Calculated properties

BaCa$_{3}$BiTe$_{2}$Br (space group No. 71) by PET-OMat-S (machine-learned potential) -> formation energy per atom -1.5 eV/atom
Sc$_{3}$HfZr$_{2}$Ru$_{6}$ (space group No. 71) by HSE -> formation energy per atom -0.9 eV/atom
BaLa$_{2}$Co (space group No. 160) by r²SCAN -> formation energy per atom 0.0 eV/atom
InAl$_{5}$N$_{6}$ (space group No. 157) by GGA-PBEsol -> formation energy per atom -1.2 eV/atom
ZrCoGe (space group No. 129) by HSE -> formation energy per atom -0.6 eV/atom
Ca3SSe2 (space group Immm) by SCAN (remark: doubtful: it includes the strain energy of another functional's geometry) -> formation energy per atom -2.3 eV/atom
Y$_{3}$Sb$_{2}$Te (space group No. 164) by GGA-PBEsol -> formation energy per atom -1.3 eV/atom
MoIrSi (space group No. 74) by r²SCAN -> formation energy per atom -0.3 eV/atom
Zr3S3SeTe2 (space group Cm) by r²SCAN (remark: doubtful: it includes the strain energy of another functional's geometry) -> formation energy per atom -1.4 eV/atom
Ti$_{3}$HfCN$_{3}$ (space group No. 107) by r2SCAN+D3(BJ) -> formation energy per atom -1.8 eV/atom
Mg3Ir2PdIn3 (space group P-62m) by HSE -> formation energy per atom -0.4 eV/atom
AgZnSO$_{4}$F (space group No. 15) by r2SCAN+D3(BJ)-ATM -> formation energy per atom -1.5 eV/atom
NaLaSe2 (space group R-3m) by r²SCAN -> formation energy per atom -2.0 eV/atom
IrB (space group No. 129) by RPA@r2SCAN (remark: doubtful: it includes the strain energy of another functional's geometry) -> formation energy per atom -0.2 eV/atom
ScPdCu2Ni2 (space group Imm2) by PET-OMat-S (machine-learned potential) -> formation energy per atom -0.4 eV/atom
Ni4SeO3 (space group I-42m) by r²SCAN -> formation energy per atom -0.6 eV/atom
Sc$_{4}$ZrTiIn$_{6}$ (space group No. 139) by GGA-PBEsol -> formation energy per atom -0.4 eV/atom
Sr$_{4}$SiGeO$_{8}$ (space group No. 22) by r²SCAN -> formation energy per atom -3.0 eV/atom
PdPtGe (space group No. 129) by GGA-PBEsol -> formation energy per atom -0.5 eV/atom
ZrRhNiGa (space group No. 216) by HSE -> formation energy per atom -0.8 eV/atom
Pb$_{4}$Sn$_{2}$S$_{3}$Se$_{3}$ (space group No. 12) by GGA-PBEsol -> formation energy per atom -0.5 eV/atom
Ba$_{2}$Cu$_{2}$Cd$_{2}$S$_{5}$ (space group No. 12) by r2SCAN+rVV10 -> formation energy per atom -1.3 eV/atom
LaHCl$_{2}$ (space group No. 160) by PET-MAD-S 1.6+D3(BJ) (machine-learned potential) -> formation energy per atom -2.2 eV/atom
BeCd$_{3}$Te$_{4}$ (space group No. 121) by LDA (remark: doubtful: it includes the strain energy of another functional's geometry) -> formation energy per atom -0.3 eV/atom